Calculated properties

Formula	Symmetry	System	Theory	Result
strained Pt/Co3/Rh1/Ag1 heterostructure (ε = −2.5%)	-	-	DFT (PBEsol)	strain energy of magnet and cap 2.02 J/m²
BaPt2	P6/mmm	-	DFT (PBE)	density 11.06 g/cm³; energy above competing phases 21 meV/atom; cohesive energy 5.07 eV/atom; states at Fermi level 0.16 per eV per atom
Mg3Ga2AlB6(0001)	P3m1, trigonal	-	DFT (r2SCAN)	surface energy 0.8 J/m2
AgCuAl2Te4(110)	I-4, tetragonal	-	HSE06, with the vacuum from r2SCAN+rVV10	ionisation energy by HSE06 5.54 eV; electron affinity by HSE06 at the most stable face 3.22 eV
LiAsTeO6	P312, trigonal	-	r2SCAN+rVV10	net moment 0.0 μB/atom
TbAlCl6	R-3, rhombohedral	-	r2SCAN+rVV10	energy of formation -2.2 eV/atom
Ba2La5Cu12	P6/mmm, hexagonal	-	DFT (r2SCAN)	volume 24 Å³/atom
ATO-framework SiO2 at T = 310 K and P = 8 bar	-	N2 containing 10% CF4, depressurized to 0.02 bar	VASP (PBE-TS)	working capacity 0.263 mmol/g; share released 21.9 %